Computed values

NH2 adsorbed on Mo(110) precovered with 10.7 O per nm², 1.12 nm² cell / rev-vdW-DF2 (remark: this method missed its lab check on clean surfaces; the layer has a lower arrangement that the search missed) / formation energy ΔEf with respect to gaseous NH3 and H2: -1.20 eV / adsorption energy relative to that on the clean surface (positive = destabilized): 0.04 eV
otherwise H-passivated Si(111) surface, reaction Cl* + H* → HCl(g) (recombinative desorption) at two neighbouring top atoms (Si-Cl and Si-H), 1.15 nm² slab cell / transition-state theory on rev-vdW-DF2//r2SCAN+rVV10 (remark: r2SCAN+rVV10 missed its lab check on barriers; the saddle may be that of another motion) / log10 of the rate constant in s⁻¹ at 400 °C: -7.2 / log10 of the rate constant in s⁻¹ at 600 °C: -2.2 / log10 of the rate constant in s⁻¹ at 800 °C: 0.9 / log10 of the rate constant in s⁻¹ at 1000 °C: 3.1
beta-Si3N4 (P63/m), interstitial Au / DD-RSH-CAM (remark: a lower state may be missing; a charge may not be stable; the carriers may be the host's own; this method missed its lab check) / highest stable defect charge state: 2 e
ZnInGaO4 (R3m), vacancy on In's site, ordered model, charge -3, no free-carrier scattering, averaged over directions / HSE06 (partly with r2SCAN force constants) + T-matrix and Boltzmann transport (remark: the same calculation in r2SCAN missed its lab check on dopants that give free carriers; the defect's scattering is probably a little low; the real, disordered material conducts heat much less well; a lower structure may have been missed; this charge state may not be the stable one) / n_defect for a 10% reduction in κL at 300 K: 1.8e+19 per cm³ / n_defect for a 50% reduction in κL at 300 K: 2.7e+20 per cm³
a-SiO2 (4.1 OH/nm²), reaction O-H* + MoCl5 → O-MoCl4* + HCl at a full inhibitor layer of trimethoxy(phenyl)silane (bound by SiPh(OMe)3 + H* → SiC8H11O2* + CH4O; 2.1 per nm²), in-plane cell area 1.45 nm², pressure of the gas 10 Pa / transition-state theory on r2SCAN+rVV10 (remark: not checked against measurements; an unconfirmed saddle; one patch of a glass that a learned potential made; the slab has a lower form; with estimated vibrations) / Arrhenius activation energy Ea with the adsorbed state as initial state, T = 400 °C: 0.70 eV / log10 of the forward prefactor in s⁻¹ at 400 °C, with the adsorbed state as the initial state: 11.8 / log10 of the first-order rate constant for reaction of the adsorbed species, in s⁻¹, at 400 °C: 6.5 / log10 of the reaction probability per impingement at T = 400 °C: -6.0
Ag (No. 225), hydrogen diffusing interstitially, 1 × 10⁵ Pa H2, excl. tunneling, ideal dilute solution assumed with no compound forming / RPBE + harmonic transition-state theory on rescaled r2SCAN geometries and vibrations (remark: the same calculation in r2SCAN missed its lab check on activation energies) / log10 P (permeability in atoms/m/s, T = 100 °C): 5.4 / log10 P (permeability in atoms/m/s, T = 400 °C): 11.7 / log10 P (permeability in atoms/m/s, T = 800 °C): 14.6
gas-phase reaction Rh(iPr-amd)(chd) + H2 → RhH(chd) + HiPr-amd, chd: 1,3-cyclohexadiene, iPr-amd: N,N'-diisopropylacetamidinato / transition-state theory on PBE0-D3(BJ) (remark: not checked against measurements; the saddle lies below the separated products; oxidative addition wasn't searched) / log10(k′/s⁻¹), with k′ the pseudo-first-order rate constant at 100 Pa co-reactant and 200 °C: -4.6 / log10(k′/s⁻¹), with k′ the pseudo-first-order rate constant at 100 Pa co-reactant and 300 °C: -1.8 / log10(k′/s⁻¹), with k′ the pseudo-first-order rate constant at 100 Pa co-reactant and 400 °C: -0.3
hydroxylated hexagonal La2O3(0001) with 10.0 × 10¹⁴ OH per cm², band of the O-H stretch of weakly hydrogen-bonded OH bonded to three La (one mode per cell), lateral cell size 1.2 nm² / r2SCAN+rVV10 (remark: not checked against measurements; one of several forms of this termination) / integrated IR absorption intensity per cell, polarised along the surface normal: 6.2 km/mol
zinc-blende AlP (No. 216), fluorine-on-phosphorus substitution, neutral, off-site F, vacancy–interstitial-like, defect concentration 1×10²⁰ cm⁻³, 300 K, RTA / r2SCAN + T-matrix and Boltzmann transport (remark: this method missed its lab check) / upper cutoff frequency for 50% of the cumulative phonon thermal conductivity: 2.1 THz / mean free path below which phonons carry 50% of the heat: 300 nm
B32 LiGa / RPBE + Boltzmann transport with electron-phonon scattering (remark: the same calculation in r2SCAN missed its lab check) / resistivity due to electron-phonon scattering at 295 K: 34.7 micro-ohm cm / carrier mean free path of the electrons at 295 K, as the ρλ product over the electron-phonon resistivity: 9.59 nm
a free-standing (0001) film of 10 cation layers cut from wurtzite (P63mc) AlN, 2×2 cell, with 3 × (F⁻ added on the positive face and H⁺ added on the negative face) per 33 Å² cell / r2SCAN+rVV10 (remark: not checked against measurements) / effective coordination number in cation layer 1, counted from the positively polarized surface: 3.8 / effective coordination number in cation layer 2, counted from the positively polarized surface: 4.0 / effective coordination number in cation layer 3, counted from the positively polarized surface: 4.0 / effective coordination number in cation layer 4, counted from the positively polarized surface: 4.0 / effective coordination number in cation layer 5, counted from the positively polarized surface: 4.0 / effective coordination number in cation layer 6, counted from the positively polarized surface: 4.0
Si3N4 on polar Al0.25Ga0.75N surfaces, N atom (bonded to 3 Si at 1.71 to 1.80 Å; 0.0 Å from the defect's centre; 3.2 Å into the amorphous Si3N4 from the interface at the metal face (0001) of Al0.25Ga0.75N) at an N dangling bond (backed by two Si) (charge -1; 3.2 Å into the amorphous Si3N4 from the interface at the metal face (0001) of Al0.25Ga0.75N) in a stack / HSE06 ΔSCF (remark: atoms' shifts narrowly missed their lab check; one small model of the interface; the defect has rebonded away from its first site; includes this model's interface dipole) / N 1s core-level shift relative to the mean binding energy inside defect-free Al0.25Ga0.75N: -0.74 eV
In-Zn-O in the amorphous phase (In:Zn at. ratio 1:1), O atom (bonded to 2 In and 2 Zn; 3.06 Å from the defect) at an O vacancy (charge 0; the missing O was bonded to 3 In; nearest metals In at 1.8 Å, In at 1.9 Å, In at 2.7 Å, Zn at 3.0 Å and Zn at 3.3 Å) / HSE06 on r2SCAN geometries (remark: such values missed their lab check; a learned potential made the glass) / electric quadrupole coupling constant C_Q of the O-17 nucleus: 3.11 MHz
Ge-substituted Pca2₁ Hf0.25Zr0.75O2, 6.25% of cation sites, cell relaxed to zero stress, single Zr23Hf7Ge2O64 SQS, all units switched together via the tetragonal structure / r2SCAN+rVV10 / cell volume per cation at the saddle point: 33.81 Å³ / calculated VBM–CBM gap (at the transition state): 4.5 eV
monoclinic ZrO2, space group P21/c, with Ti substituted on 18.8% of the cation sublattice, cell and ions relaxed to zero stress, single Zr26Ti6O64 SQS cell / r2SCAN+rVV10 (remark: not checked against measurements) / shortest pseudocubic lattice parameter: 5.076 angstrom / intermediate-length cell edge in the pseudocubic setting: 5.160 angstrom / longest edge of the pseudocubic cell: 5.278 angstrom
In2O3 in the amorphous phase, In atom (neighbours O at 2.09, 2.13, 2.14, 2.16, 2.28 and 2.60 Å; nearest metal In at 3.23 Å), no defects, quench #4 / r²SCAN (remark: not checked against measurements; a learned potential made the glass) / ΔEB(In 1s, initial state) with respect to the pristine-film In average: 0.12 eV
H interstitial in amorphous In-Zn-O (In:Zn = 1:5), 150-atom model no. 1, EF = E_CBM, chemical potential from ½H2 / HSE (remark: a learned potential made the glass; the activation energy is too high, to judge by measurements) / combined formation (lowest) and long-range migration energy, E_f + Eb, in the +1 charge state: 0.13 eV
In-Ga-O in the amorphous phase (In:Ga at. ratio 2:1), H atom (neighbours In at 1.85 Å (which has 5 O); nearest O at 2.54 and 2.59 Å) at interstitial H (charge -1; as H on metal; nearest metals In at 1.9 Å, Ga at 2.4 Å, In at 2.6 Å, Ga at 2.9 Å and In at 3.0 Å) / LAK on r2SCAN geometries (remark: such values missed their lab check, which had only other elements; a learned potential made the glass; usually not the lowest form at this charge) / ²H quadrupolar coupling constant (C_Q): 0.045 MHz / electric field gradient asymmetry parameter: 0.16
Cl adatom on O-precovered, Al-terminated RuAl(100) (20.5 O/nm²), simulation cell of 1.07 nm² in the surface plane / r2SCAN+rVV10//rev-vdW-DF2 (remark: the same calculation in rev-vdW-DF2 missed its lab check on clean surfaces; the surface itself rearranges; the layer rearranges into a lower form than its reference; may include a further rebuilding of the surface) / energy of adsorption (negative = exothermic): -3.80 eV / adsorption energy relative to that on the clean surface (positive = destabilized): 0.40 eV
clean Ge(001)-(2×1) apart from the reaction site, reaction PH2* → PH* + H* (decomposition of an adsorbed fragment; the group's H moves to a surface Ge atom that is bonded to its site, and its P atom bonds to a surface Ge atom that is bonded to its site) at neighbouring atoms of two dimers in one row (Ge-PH2 and Ge-H), 2.56 nm² slab cell / transition-state theory on HSE06-D3(BJ)//r2SCAN+rVV10 (remark: r2SCAN+rVV10 missed its lab check on barriers) / log10 of the rate constant in s⁻¹ at 300 °C: 4.5 / log10 of the rate constant in s⁻¹ at 400 °C: 5.7 / log10 of the rate constant in s⁻¹ at 500 °C: 6.6
HfCl4 adsorbed on the clean Re(0001) surface, undissociated, 0.95 molecules/nm² / r2SCAN+rVV10 (remark: this method missed its lab check) / adsorption energy, defined as E(adsorbate/surface) − E(surface) − E(free adsorbate): -2.60 eV
amorphous In-Ga-Zn oxide (In:Ga:Zn = 3:2:1), Ga atom (bonded to 4 O; 2.84 Å from the defect) at an O vacancy holding two H (charge 0; as two H on metals; the missing O was bonded to 2 In and 1 Zn; nearest metals In at 2.0 Å, Zn at 2.3 Å, In at 2.4 Å, Ga at 2.8 Å and Ga at 3.4 Å) / r²SCAN (remark: not checked against measurements; a learned potential made the glass; with the core hole its sign may differ) / ΔEB(Ga 1s, initial state) with respect to the pristine-film Ga average: 0.31 eV / initial-state chemical shift of the Ga 1s XPS binding energy from the same atom's defect-free value: 0.15 eV
a-C:H (36 at.% H, C96H54), one He atom, solute at rest in its lowest-energy site in one amorphous cell, centred 2.77 Å from the nearest atom of the solute-free host, minimum solute–host separation r(He–H) = 2.77 Å / r2SCAN+rVV10 (remark: the glass is a bond-switching model) / Bader atomic charge Q(He): -0.01 e / maximum displacement d_max of any glass atom: 0.02 angstrom / distortion energy of the glass matrix: 0.00 eV
HfSi2 (No. 63), slip along [10-1] on the (010) plane, glide-plane interlayer distance 1.55 Å, c the shortest and b the longest cell axis / LDA on r2SCAN geometries (remark: not checked against measurements) / unstable stacking fault energy γ_usf with in-plane relaxation also allowed: 1536 mJ/m²